DFT results

r2SCAN meta-GGA gives a Ga atom (neighbours O at 1.81, 1.87 and 1.87 Å; H at 1.61 Å; nearest metal Zn at 3.03 Å; 1.61 Å from the defect) at an O vacancy holding one H (charge -1; as H on metal; the missing O was bonded to 2 Ga and 1 Zn; nearest metals Zn at 1.7 Å, Ga at 1.7 Å, Ga at 2.9 Å, Ga at 3.5 Å and In at 3.8 Å) in amorphous InGaZnO4 of low density (4.75 g/cm³) (remark: such values missed their lab check; a learned potential made the glass; metals trap two of the electrons, and in HSE06 such forms are almost never as stable as charge +1) a nuclear quadrupole coupling constant C_Q of ⁷¹Ga of 10.9 MHz and an EFG asymmetry parameter η of 0.80.